DFT results

Crystal & Case & Method & Remark & Result \\
\hline
elementary step SiHF$_{2}$* + * → SiHF* + F* on NiSi$_{2}$(111) with Si termination & - & RPBE//rev-vdW-DF2 & not checked against measurements & reaction energy (each species adsorbed separately) 0.11 eV \\
the reaction CHC(C)O* → CCO* + CH* on Cu(111) & - & rev-vdW-DF2 & not checked against measurements & reaction energy (each species adsorbed separately) -0.78 eV \\
elementary step CH$_{2}$OH* + * → CH$_{2}$* + OH* on Ru(0001) & - & optB88-vdW//rev-vdW-DF2 & not checked against measurements & reaction energy (each species adsorbed separately) -0.86 eV \\
OH-terminated amorphous SiO$_{2}$ (4.1 OH/nm²) & reaction O-H* + O-MoCl4* → (O)2MoCl3* + HCl (later ligand exchange; following O-H* + MoCl5 → O-MoCl4* + HCl; the grafted Mo is bonded to one O and one OH of the surface), 1.45 nm² cell & HSE06-D3(BJ)//r2SCAN+rVV10 with a CCSD(T) cluster correction & not checked against measurements; one patch of a glass that a learned potential made & reaction energy (to the separated products) 0.84 eV; reaction energy (to the adsorbed products, before desorption) 0.63 eV; desorption energy of the gaseous product 0.21 eV \\
cyclo[CH(O)CHCHCHCH]_ad → CHCHCHCHCHO_ad on the (110) surface of Mo & - & optB88-vdW//rev-vdW-DF2 & not checked against measurements & reaction energy (each species adsorbed separately) -0.40 eV \\
fluorosilicate glass (SiOF) with 7% F (modelled as Si36F8O68) & reaction Si-F + H2 → Si-H + HF of one molecule with one Si-F bond, at one 1.59 Å bond picked for a low transition state, with the attacked Si bonded to F at 1.59, O at 1.61, O at 1.61 and O at 1.61 Å, and the leaving F to 1 Si & r2SCAN+rVV10 & this method missed its lab check on reaction energies; the glass is a bond-switching model & reaction energy (from the free gas and the empty glass, with the by-product removed to the gas, negative if favourable) 1.51 eV \\
H-terminated Si(001)-(2×1) with rebonded SB steps & reaction BH3(g) + H* → BH2* + H2(g) (exchange with a surface group; the two bonds swap partners) at a surface Si atom that is rebonded to a step, 4.73 nm² cell & RPBE//r2SCAN+rVV10 & not checked against measurements; other bonds change too & reaction energy (from the separated reactants to the separated products) -0.49 eV; reaction energy (from the separated reactants to the adsorbed products, before desorption) -0.48 eV; desorption energy of the gaseous product -0.01 eV \\
W(110) surface covered by half a monolayer of oxygen on triply coordinated sites in a (2×1) pattern & reaction aniline → NHPh* + H* (by N-H scission, on the surface's metal atoms), 1.13 nm² cell & optB88-vdW//r2SCAN+rVV10 & not checked against measurements & reaction energy (from the separated reactants to the adsorbed products) -1.66 eV \\
the reaction BH* → B* + H* on Ir(211) & - & r2SCAN+rVV10//rev-vdW-DF2 & not checked against measurements & reaction energy (each species adsorbed separately) -0.62 eV \\
a-HfO$_{2}$ with a surface OH coverage of 6.7 per nm² & reaction Mo(CO)6 → Mo(CO)5* + CO, 1.19 nm² cell & optB88-vdW//r2SCAN+rVV10 & not checked against measurements; one patch of a glass that a learned potential made & reaction energy (from the separated reactants to the adsorbed products) -0.29 eV; reaction energy (from the separated reactants to the separated products) 0.06 eV; desorption energy of the gaseous product 0.35 eV \\
elementary step Si$_{2}$H$_{6}$_ad → 2 SiH$_{3}$_ad on Si-terminated TaSi$_{2}$(10$\bar{1}$2) & - & RPBE//rev-vdW-DF2 & not checked against measurements; an adsorbate has partly split & reaction energy (each species adsorbed separately) -0.42 eV \\
reaction Ti(CH3CH(CH3)O)(CH3C(CH3)O)* → Ti(CH3CH(CH3)O)* + CH3C(CH3)O* on Al-terminated Al3Ti(110) & - & r2SCAN+rVV10//rev-vdW-DF2 & this method puts whole depositions too far uphill; may include the slab's own magnetism; the program warned about an electronic state & reaction energy (each species adsorbed separately) 1.04 eV \\
amorphous Si$_{3}$N$_{4}$ film surface with NH$_{2}$ and NH site densities of 4.3 and 4.3 nm⁻², respectively & reaction N-[C2H6ClSi]* + Hf(NMe2)4 → N-Hf(NMe2)3* + [C2H6ClSi]NMe2 (Hf(NMe2)4 = tetrakis(dimethylamido)hafnium) at a full inhibitor layer of dichlorodimethylsilane (bound by SiMe2Cl2 + H* → SiC2H6Cl* + HCl; 2.6 per nm²), less one molecule per cell,, 1.16 nm² cell & optB88-vdW//r2SCAN+rVV10 & not checked against measurements; its edge-sharing tetrahedra may be unusually reactive; one patch of a glass that a learned potential made; the slab has a lower form & reaction energy (from the separated reactants to the adsorbed products) 1.48 eV; reaction energy (from the separated reactants to the separated products) -0.13 eV \\
the reaction N2* → 2 N* on Al/Rh-terminated RhAl(110) & - & r2SCAN+rVV10//rev-vdW-DF2 & not checked against measurements & reaction energy (each species adsorbed separately) 0.52 eV \\
reaction Al(CH3CH(CH2)CH3)2(CH3CH(CH3)O)* → Al(CH3CH(CH2)CH3)2* + CH3CH(CH3)O* on Al-terminated γ-TiAl(110) & - & rev-vdW-DF2 & this method puts whole depositions too far uphill & reaction energy (each species adsorbed separately) 0.18 eV \\
a-TiO$_{2}$ with a surface OH coverage of 4.1 per nm² & reaction O-H* + RuCpEt(CO)2 → O-RuEt(CO)2* + CpH (RuCpEt(CO)2 = dicarbonyl(cyclopentadienyl)(ethyl)ruthenium), 1.46 nm² cell & HSE06-D3(BJ)//r2SCAN+rVV10 & not checked against measurements; one patch of a glass that a learned potential made & reaction energy (from the separated reactants to the adsorbed products) -0.27 eV; reaction energy (from the separated reactants to the separated products) 0.72 eV; reaction energy (from the separated reactants to the separated products, with the surface annealed) 0.67 eV; desorption energy of the gaseous product 0.99 eV \\
TiN (100), bare & reaction Ru(EtCp)2 → C14H17Ru* + H* (by C-H scission, on the surface's metal atoms; Ru(EtCp)2 = bis(ethylcyclopentadienyl)ruthenium) at a full inhibitor layer of trimethoxy(propyl)silane (bound by Si(nPr)(OMe)3 → SiC5H13O2* + CH3O*; 1.7 per nm²), 1.78 nm² cell & optB88-vdW//r2SCAN+rVV10 & not checked against measurements; other bonds change too & reaction energy (from the separated reactants to the adsorbed products) 1.37 eV \\
SiI$_{3}$OC(CH$_{3}$)(CHC(CH$_{3}$)(O))(ads) → SiI$_{2}$OC(CH$_{3}$)(CHC(CH$_{3}$)(O))(ads) + I(ads) on CoSi(100) (Co/Si-terminated) & - & RPBE//rev-vdW-DF2 & not checked against measurements; a lower, chelated state may have been missed; an adsorbate has partly split & reaction energy (each species adsorbed separately) -1.59 eV \\
Langmuir–Hinshelwood step IrF$_{6}$(a) + Al(a) → IrF$_{5}$(a) + AlF(a) on the Al/Ir-terminated (110) face of IrAl & - & rev-vdW-DF2 & this method puts whole depositions too far uphill; the surface itself rearranges & reaction energy (each species adsorbed separately) -3.69 eV \\
reaction Si$_{3}$H$_{8}$* + Br* → SiH$_{3}$SiH$_{2}$SiH$_{2}$* + HBr* on Si-terminated C54-TiSi$_{2}$(111) & - & RPBE//rev-vdW-DF2 & not checked against measurements & reaction energy (each species adsorbed separately) 0.66 eV \\
elementary step CFO* + * → CF* + O* on Rh(211) & - & r2SCAN+rVV10//rev-vdW-DF2 & not checked against measurements; the slab's lower magnetic state isn't used & reaction energy (each species adsorbed separately) -0.10 eV \\
reaction Co(CH3CH(CH2)CH3)Cl* + H* → CoCl* + CH3CH(CH3)CH3* on Al/Co-terminated CoAl(110) & - & optB88-vdW//rev-vdW-DF2 & this method puts whole depositions too far uphill; the program warned about an electronic state & reaction energy (each species adsorbed separately) -0.34 eV \\
Al(CH$_{3}$O)Cl* → AlCl* + CH$_{3}$O* on Al-terminated Al$_{3}$Ta(110) & - & r2SCAN+rVV10//rev-vdW-DF2 & this method puts whole depositions too far uphill & reaction energy (each species adsorbed separately) 0.85 eV \\
Cu2O(100) with 5.6 bridging OH per nm² (a model of copper's native oxide) & reaction O-H* + MoCl5 → O-MoCl4* + HCl, 1.43 nm² cell & optB88-vdW//r2SCAN+rVV10 & not checked against measurements & reaction energy (from the separated reactants to the adsorbed products) -2.27 eV; reaction energy (from the separated reactants to the separated products) -1.86 eV; desorption energy of the gaseous product 0.42 eV \\